* pristine (001) facet of m-HfO₂, O atom (in C2H5O; bonded to C, and to 2 Hf of the surface) of reacted Si(OEt)4 (split into C6H15O3Si (on Hf and O) and C2H5O (on Hf)), coverage 0.95 per nm²: r2SCAN ΔSCF on r2SCAN+rVV10 geometries (remark: not checked against measurements; the surface is metastable, as it has a lower form; other products may be lower) O 1s CLS (ref. O bonded to C and Si in Si(OEt)4 gas) -0.47 eV, initial-state part of the O 1s shift (relative to O bonded to C and Si in gaseous Si(OEt)4) 1.36 eV, final-state (screening) part of the O 1s shift (relative to O bonded to C and Si in gaseous Si(OEt)4) -1.83 eV